Computed values

At the r2SCAN meta-GGA level, Mg2Ni9Sc (space group R-3m, no. 166) (+1% biaxial strain in the (0001) plane) shows a volume of 12.8 A^3/atom. According to B3LYP, Mg5SSe5Zn (space group R3, no. 146) has a calculated bandgap energy of 3.92 eV. According to DFT (PBEsol), AlN4Sc2Y (space group C2/m, no. 12) (remark: doubtful: the gap is so narrow that the bands may be inverted) has a conduction-band effective mass of 0.26 m_0. According to DFT (PBEsol), MgMoO6Pb2 (space group C2/m, no. 12) has a density of 8.400 g/cm³, a mean distance to the closest neighbouring atom of 2.063 angstrom, an a-axis length of 9.651 angstrom, a cell parameter along the b axis of 5.599 angstrom, a lattice constant c of 5.670 angstrom and a cell angle beta (conventional cell) of 125.5 deg. At the HSEsol level, Co4FeNiPt6 (space group Pmm2, no. 25) shows a DOS within ~0.4 eV of E_F of 0.379 states/eV per atom, a spin polarization near the Fermi level of -39.56 % and a largest on-site spin moment of 3.552 μB. At the MACE-MPA-0 (machine-learned potential) level, Al2CoZn (space group Cmcm, no. 63) shows a frequency of the lowest Γ-point optical mode (negative values denote imaginary frequencies) of 82.01 cm^-1. At the MS-PBEl level, Al8AsGa2P4Sb5 (space group C2, no. 5) shows a calculated bandgap energy of 1.09 eV. At the DFT (PBEsol) level, PbLaZnNbO6 (space group R3) shows a volume of 12.9 A^3/atom. At the r2SCAN meta-GGA level, Co2FeNi (space group I-4m2, no. 119) (+1.6% biaxial strain in the (001) plane) shows a volume of 11.0 A^3/atom. According to HSE06 hybrid DFT, CrMn3Nb2Ru6 (space group C2/m, no. 12) has a DOS within ~0.4 eV of E_F of 0.371 states/eV per atom, a spin polarization near the Fermi level of 53.66 % and a largest on-site spin moment of 4.019 μB. According to r2SCAN meta-GGA, Mg2Si (space group Fm-3m, no. 225) (+0.8% uniaxial strain along [111]) has an E_strained − E_unstrained of 0.492 meV/atom and a uniaxial normal stress (compression negative) of 0.930 GPa. According to HSE06 hybrid DFT, Ge4Ni3PtRh4 (space group P-43m, no. 215) has a volume of 14.6 A^3/atom.